Simulation summary

formula	space group	theory	result
UInCl4	C2/c	r2SCAN+U	Cl 3p orbital occupancy per atom 5.4; centre of gravity of the occupied Cl 3p states with respect to the top of the valence band -4.13 eV
Cu5MgLa12	Immm	r²SCAN	La 5d orbital occupancy per atom 2.3; occupied La 5d band centre relative to E_F -1.23 eV; La 4f orbital occupancy per atom 0.1; occupied La 4f band centre relative to E_F -1.08 eV; Cu 3d orbital occupancy per atom 9.6; occupied Cu 3d band centre relative to E_F -3.35 eV
Y4Sb3Te	Pmmm	r2SCAN+rVV10	Te 5s orbital occupancy per atom 1.6; occupied Te 5s band centre relative to E_F -12.64 eV; Te 5p orbital occupancy per atom 4.6; occupied Te 5p band centre relative to E_F -4.32 eV
Ba4Al3Si	Pmm2	r²SCAN	Ba 5p orbital occupancy per atom 6.0; occupied Ba 5p band centre relative to E_F -14.11 eV; Al 3p orbital occupancy per atom 2.8; occupied Al 3p band centre relative to E_F -1.52 eV; Si 3p orbital occupancy per atom 3.8; occupied Si 3p band centre relative to E_F -1.64 eV